Computed values

compound & system & functional & remark & log10 of the prefactor of the reaction from the adsorbed state in s⁻¹ (250 °C) & log10 of the rate constant of the reaction from the adsorbed state in s⁻¹ (250 °C) \\
\hline
bare W(110) & reaction Hf(NEtMe)4 → Hf(NEtMe)3* + NEtMe* (Hf(NEtMe)4 = tetrakis(ethylmethylamido)hafnium) at a full inhibitor layer of ethanol (bound by EtOH → C2H5O* + ½ H2; 6.7 per nm²), less one molecule per cell,, 1.48 nm² cell, gas at 10 Pa & transition-state theory on r2SCAN+rVV10 & not checked against measurements; a higher saddle may lie on the way; from a constrained structure, not a true saddle; the reference layer relaxed to a lower form; with estimated vibrations & 9.6 & -23.6 \\